First-principles data

scalar-relativistic Hartree-Fock predicts that a pair of neutral Li and Ta atoms in vacuum (lowest electronic state found, head-on collision, by centre-of-mass energy) (remark: not checked against measurements) has a r_min at 300 eV of 0.533 Å, a r_min at 1000 eV of 0.347 Å and a r_min at 3000 eV of 0.2182 Å.

transition-state theory on optB88-vdW//r2SCAN+rVV10 gives the reaction O-H* + Hf(OiPr)4 → O-Hf(OiPr)3* + iPrOH (Hf(OiPr)4 = tetraisopropoxohafnium) at a full inhibitor layer of (dimethylamino)trimethylsilane (bound by SiMe3(NMe2) + H* → SiC3H9* + C2H7N; 2.8 per nm²) on a-SiO2 (4.1 OH/nm²) (1.45 nm² cell, gas at 10 Pa) (remark: not checked against measurements; one patch of a glass that a learned potential made; the slab has a lower form; with estimated vibrations) an Arrhenius Ea of the reaction from the adsorbed state at 250 °C of 1.25 eV, a log10 of the rate constant from the adsorbed state in s⁻¹ at 250 °C of -2.5, a log10(k_−1/s⁻¹) for the reverse step at 250 °C of 10.4 and a log10 of the reaction probability at 250 °C of -12.1.

GGA-PBEsol predicts that wz-GaN:Ca,Ta with 33.3% Ca and 16.7% Ta as percentages of all cation sites (stress-free, one quasi-random Ga24Ca16Ta8N48 cell, uniform polarization reversal through the layered hexagonal structure) (remark: not checked against measurements) has a transition-state energy for polarization switching, relative to the initial polar state of 92.0 meV per formula unit, an energy difference between the reversed and initial states at fixed dopant positions of -15.0 meV per formula unit and a spontaneous polarisation along c, taken as half the switched charge of 108.3 μC/cm².

optB88-vdW//rev-vdW-DF2 predicts that HCl adsorbed on Ir(111) already carrying 5.8 CO adsorbates per square nanometre (1.03 nm² cell) (remark: the same calculation in rev-vdW-DF2 missed its lab check on clean surfaces) has a binding energy to the surface (negative if bound) of -0.32 eV.

transition-state theory on optB88-vdW//r2SCAN+rVV10 gives the reaction Ru(dmbd)(CO)3 → Ru(CO)3* + dmbd* (Ru(dmbd)(CO)3 = tricarbonyl(2,3-dimethylbutadiene)ruthenium) on clean TiN(100) (1.16 nm² cell, gas at 10 Pa) (remark: r2SCAN+rVV10 missed its lab check on sticking probabilities; crowded by its periodic images; from a constrained structure, not a true saddle; with estimated vibrations) a log10 of the site-normalized net reaction rate in s⁻¹ at 150 °C, with competing channels neglected of 4.2, a log10 of the site-normalized net reaction rate in s⁻¹ at 250 °C, with competing channels neglected of 4.1, a log10 of the site-normalized net reaction rate in s⁻¹ at 350 °C, with competing channels neglected of 3.7 and a log10 of the site-normalized net reaction rate in s⁻¹ at 450 °C, with competing channels neglected of 2.6.

ωB97X-D3(BJ) predicts that gaseous GeHF3⁻ (doublet, anion of: trifluorogermane) has a zero point energy (ZPE) of 0.349 eV, a harmonic wavenumber of the lowest-frequency vibration of 158 cm⁻¹ and a highest harmonic frequency of 1979 cm⁻¹.

r2SCAN meta-GGA predicts that a Zn atom (bonded to 4 O; to 5 O without the defect; 2.60 Å from the defect) at an O vacancy holding two H (charge +2; as one H on metal and a hydroxyl; the missing O was bonded to 2 In, 1 Ga and 1 Zn; nearest metals Ga at 1.9 Å, In at 2.2 Å, In at 2.6 Å, Zn at 2.6 Å and Zn at 3.5 Å) in underdense amorphous InGaZnO4 of density 4.75 g/cm³ (remark: such values missed their lab check; a learned potential made the glass) has a ⁶⁷Zn NMR quadrupolar coupling parameter C_Q of -44.7 MHz and an asymmetry ηQ of the quadrupole coupling tensor of 0.77.

HSE06 (partly with r2SCAN force constants) + T-matrix and Boltzmann transport gives Li on Ga's site in zinc-blende GaAs in F-43m (charge -2, no free-carrier scattering) (remark: the same calculation in r2SCAN missed its lab check on dopants that give free carriers; the defect's scattering is probably a little low; the change in the bonds probably reaches beyond the atoms calculated; from a small supercell, whose images affect the defect strongly) a lattice thermal conductivity at 300 K for a defect concentration of 1 × 10¹⁷ cm⁻³ of 46.1 W/m-K, a lattice thermal conductivity at 300 K for a defect concentration of 1 × 10¹⁸ cm⁻³ of 45.6 W/m-K, a 300 K lattice thermal conductivity at a defect density of 1E19 cm-3 of 41.5 W/m-K, a lattice thermal conductivity κL (300 K, 1e20 defects/cm³) of 25.5 W/m-K and a lattice part of the thermal conductivity at 300 K with 1 × 10²¹ defects per cm³ of 9.73 W/m-K.

transition-state theory on rev-vdW-DF2//r2SCAN+rVV10 predicts that the reaction [C4H9S]* + Hf(OtBu)4 → OtBu* + [C4H9S]Hf(OtBu)3 (Hf(OtBu)4 = tetrakis(tert-butoxo)hafnium) at a full inhibitor layer of butanethiol (bound by BuSH + OH* → C4H9S* + H2O; 3.3 per nm²), less one molecule per cell, on a-HfO2 (6.7 OH/nm²) (1.19 nm² cell, gas at 10 Pa) (remark: not checked against measurements; crowded by its periodic images; in the adsorbed product the ligand only bridges to the surface; no saddle was found; one patch of a glass that a learned potential made; the products lie above the transition state; with estimated vibrations) has a log10 of the site-normalized net reaction rate in s⁻¹ at 150 °C, with competing channels neglected of -11.5, a log10 of the site-normalized net reaction rate in s⁻¹ at 250 °C, with competing channels neglected of -9.6 and a log10 of the site-normalized net reaction rate in s⁻¹ at 350 °C, with competing channels neglected of -9.0.

optB88-vdW//rev-vdW-DF2 predicts that TiF3 adsorbed on Si-terminated C49-TiSi2(021) (axes a < c < b) (remark: the same calculation in rev-vdW-DF2 missed its lab check on binding energies; the surface itself rearranges) has a free energy of adsorption with harmonic vibrational contributions at 200 °C and 10 Pa of -0.99 eV, a free energy of adsorption with harmonic vibrational contributions at 300 °C and 10 Pa of -0.71 eV and a free energy of adsorption with harmonic vibrational contributions at 400 °C and 10 Pa of -0.43 eV.

LAK on r2SCAN geometries gives an H atom (neighbours Zn at 1.71 Å (which has 3 O), Zn at 1.82 Å (4 O), Zn at 2.12 Å (4 O); nearest O at 2.51 and 2.62 Å) at interstitial H (charge 0; as H on metal; nearest metals Zn at 1.7 Å, Zn at 1.8 Å, Zn at 2.1 Å, Zn at 3.0 Å and Zn at 3.1 Å) in non-crystalline In-Zn oxide of metal composition In:Zn = 1:5 (remark: a learned potential made the glass; the structure isn't a minimum in HSE06; this form is never the stable one in HSE06) a l = 0 component of the spin population in the atom's PAW augmentation sphere of 0.111 electrons.

LC-ωPBE predicts that a 2Si+1Al-backed N dangling-bond trap near Si3N4 on polar-face Al0.25Ga0.75N (1.2 Å into the amorphous Si3N4 from interface 1, the metal face, (0001), of Al0.25Ga0.75N against Si3N4, total charge 0, reaction: N• + H2 → N-H + H) (remark: one path at one site in one model; the released atom ends up bonded, not free; an end point may not be fully relaxed; the start is hardly a minimum; the path dips below its end; not checked against measurements) has an energy difference between final and initial states, E_f − Ei of -0.89 eV.

transition-state theory on r2SCAN+rVV10 predicts that the reaction OH* + Hacac → acac* + H2O (Hacac = acetylacetone (enol)) on native oxide of tungsten, modeled as amorphous WO3 with 4.1 OH per nm² (1.46 nm² cell, gas at 10 Pa) (remark: this method missed its lab check on sticking probabilities; one patch of a glass that a learned potential made; other bonds change too; with estimated vibrations) has a log10 of the site-normalized net reaction rate in s⁻¹ at 150 °C, with competing channels neglected of -6.7, a log10 of the site-normalized net reaction rate in s⁻¹ at 250 °C, with competing channels neglected of -5.3, a log10 of the site-normalized net reaction rate in s⁻¹ at 350 °C, with competing channels neglected of -4.5 and a log10 of the site-normalized net reaction rate in s⁻¹ at 450 °C, with competing channels neglected of -4.0.

HSE06 hybrid DFT gives CuScSi in Pnma (r2SCAN structure, axes b < a < c) a ρλ along the a axis at constant λ of 71.4 ×10⁻¹⁶ Ω m², a resistivity–mean free path product for transport along b, constant-λ approximation of 38.5 ×10⁻¹⁶ Ω m², a resistivity–mean free path product for transport along c, constant-λ approximation of 37.9 ×10⁻¹⁶ Ω m² and a ρ0λ from the directionally averaged conductivity in the constant-mean-free-path approximation of 45.2 ×10⁻¹⁶ Ω m².

r2SCAN+rVV10 gives MoS2 (4 layers, AbA BcB CaC BcB from bottom to top) (sites lettered from the bottom, anions in capitals) (remark: not checked against measurements) an energy of the valence band top at the Gamma point measured from the vacuum level above of -5.517 eV, a contribution of layer 1 from the bottom to the valence band maximum of 6 %, a contribution of layer 2 from the bottom to the valence band maximum of 34 %, a contribution of layer 3 from the bottom to the valence band maximum of 47 %, a contribution of layer 4 from the bottom to the valence band maximum of 12 % and a vacuum-aligned CBM at K (top-side vacuum reference) of -4.439 eV.

LDA on r2SCAN geometries predicts that the (111) ESF in cadmium telluride (CdTe) in F-43m has an electron potential energy discontinuity at the fault, positive if higher on the cation-face side of 0.004 eV.

CCSD(T)//ωB97X-D3(BJ) predicts that electron-impact cracking of HfF3(OH) gas to HfF3⁺ + OH + 2e⁻ (remark: not checked against measurements) has a thermochemical onset at 0 K of 13.85 eV.

RPBE on rescaled r2SCAN geometries gives an excess hydrogen atom in a-Ti60Ni40 (in one cell, at the most stable site, with nearby atoms Ti 1.85, Ti 1.87, Ti 1.89, Ti 1.89 Å away, without zero-point energy) (remark: the same calculation in r2SCAN missed its lab check on diffusion barriers; a learned potential made the glass) a solution energy per atom at the most stable site relative to H2 gas of -0.61 eV.

HSE06-D3(BJ)//r2SCAN+rVV10 gives the reaction O-H* + MoO2(acac)2 → O-MoO2(acac)* + Hacac (MoO2(acac)2 = bis(acetylacetonato)dioxomolybdenum) on a-Ta2O5 (4.7 OH/nm²) (1.27 nm² cell) (remark: not checked against measurements; one patch of a glass that a learned potential made; the slab has a lower form) a final-state energy with products adsorbed, relative to reactants at infinite separation of -2.38 eV, a ΔE, separated reactants → separated products of -1.25 eV, an overall reaction energy, separated reactants to separated products (annealed surface) of -1.62 eV and an E_des of the gaseous product of 1.14 eV.

r2SCAN meta-GGA gives H interstitial in amorphous Ga-Zn-O (Ga:Zn = 1:5) (150-atom sample no. 5) (remark: a learned potential made the glass; the activation energy is too high, to judge by measurements) an Em (long-range, from the deepest site), q = +1 of 1.26 eV.

HSE06 hybrid DFT gives an N dangling bond (backed by three Ga) with O in place of the N near the interface of Al2SiO5 on GaN(0001) (1.2 Å into the GaN from interface 2, the N face, (000-1), of GaN against Al2SiO5) (remark: one site in one model) a total spin magnetic moment (q = 0) of 0.00 μB, a shortest bond distance from the O atom, to a neighbouring Ga, charge state 0 of 1.89 Å and an IAO charge of the O atom, charge state 0 of -0.73 e.

r2SCAN meta-GGA predicts that a free-standing 1.17 nm thick (010) film of NiSi in Pnma (7 atomic layers, with 3.5 N atoms/nm² adsorbed in an ordered layer on the top face, 300 K, current along [100], by projection on atomic spheres) has a ballistic conductance projected onto the N adsorbate, normalized to the total of 1.1 %, a fraction of the ballistic conductance carried by layer 1 from the top (Ni/Si) of 11.8 %, a fraction of the ballistic conductance carried by layer 2 from the top (Ni/Si) of 12.4 %, a fraction of the ballistic conductance carried by layer 3 from the top (Ni/Si) of 13.4 %, a fraction of the ballistic conductance carried by layer 4 from the top (Ni/Si) of 12.7 % and a fraction of the ballistic conductance carried by layer 5 from the top (Ni/Si) of 13.6 %.

ωB97M-V//ωB97X-D3(BJ) predicts that the gas-phase dissociation CuCp(PMe3) → Cu(PMe3) + Cp (remark: not checked against measurements) has a BDE(0 K) of 3.72 eV.

RPBE on rescaled r2SCAN geometries predicts that a pair of substitutional magnesium (replacing copper) and interstitial boron atoms in copper (Cu) in Fm-3m (108-site supercell) (remark: not checked against measurements; the lone B has another site of nearly the same energy; only an order of magnitude, with no vibrational entropy) has a log10 of the equilibrium association constant K = [XY]/([X][Y]) in dilute solution at 100 °C (pair and free-solute concentrations per host atom) of 3.1 and a log10 of the equilibrium association constant K = [XY]/([X][Y]) in dilute solution at 400 °C (pair and free-solute concentrations per host atom) of 2.2.

RPBE on r2SCAN geometries gives Pd migration by the vacancy mechanism in NiAl in Pm-3m (on Ni's site, paired with a vacancy of Ni) (remark: the same calculation in r2SCAN missed its lab check; an upper bound) an activation energy of diffusion at a fixed vacancy concentration of 2.34 eV.

r2SCAN+rVV10 gives pseudomorphic Au on Pd(111) a biaxial misfit strain relative to the film's own fcc (111) plane (tensile positive) of -5.1 %.

r2SCAN meta-GGA gives an O atom (bonded to 2 In, 1 Ga and 1 Zn; to 2 In and 1 Zn without the defect; 3.42 Å from the defect) at interstitial H (charge -1; as a hydroxyl; nearest metals Zn at 2.5 Å, Ga at 2.5 Å, Zn at 2.5 Å, In at 2.6 Å and In at 2.8 Å) in amorphous In-Ga-Zn-O (In:Ga:Zn = 3:1:1) (remark: such values missed their lab check; a learned potential made the glass; it may ionize in a larger cell; metals trap two of the electrons, and in HSE06 such forms are almost never as stable as charge +1; includes a lasting rearrangement of the glass) an oxygen-17 quadrupolar coupling C_Q of 3.03 MHz and an asymmetry ηQ of the quadrupole coupling tensor of 0.83.

DFT-LDA gives non-polar orthorhombic (Pbcn) HfO2 with Mg on 3.12% of the cation sites and compensating vacancies on 1.56% of the O sites (clamped to the polar phase's (001) plane at -3% biaxial strain, in its own lowest orientation, one quasi-random Hf31MgO63 cell) (remark: not checked against measurements) a relative energy with respect to the ferroelectric Pca2_1 film of 70.4 meV per formula unit.

rev-vdW-DF2//r2SCAN+rVV10 predicts that atomic O adsorbed on β-Si3N4(0001) with 6.0 Cl and 6.0 NH per nm² (coverage 0.67 per nm², reacted: OCl (with Cl from the surface, on Si)) (remark: not checked against measurements; other products may be lower) has an adsorption energy of the reacted state relative to the gas-phase molecule (negative if exothermic) of -3.11 eV.

scalar-relativistic MP2 gives an isolated pair of neutral H and Sc atoms (lowest electronic state found, spin-unrestricted) (remark: unlike r2SCAN's) a difference between the numbers of majority- and minority-spin electrons at 0.05 Å of 2, a difference between the numbers of majority- and minority-spin electrons at 0.07 Å of 2, a difference between the numbers of majority- and minority-spin electrons at 0.1 Å of 2, a difference between the numbers of majority- and minority-spin electrons at 0.125 Å of 2, a difference between the numbers of majority- and minority-spin electrons at 0.2 Å of 0.00 and a difference between the numbers of majority- and minority-spin electrons at 0.25 Å of 0.00.

HSE06 on r2SCAN+rVV10 geometries gives a free-standing (112) film of 8 cation layers cut from tetragonal (P42/nmc) ZrO2 (indexed on a 3.6 × 3.6 × 5.2 Å cell, with 1 × (O replaced by NH) on each face per 37 Å² cell) (remark: not checked against measurements) an E(parent bulk) − E(monoclinic P21/c bulk) of 95.3 meV per cation.

optB88-vdW//rev-vdW-DF2 gives CH3C(O)2CHC(CH)O adsorbed on the Ru (10-11) facet (remark: the same calculation in rev-vdW-DF2 missed its lab check) an energy of formation from CH4(g), H2O(g) and H2(g) of 4.14 eV.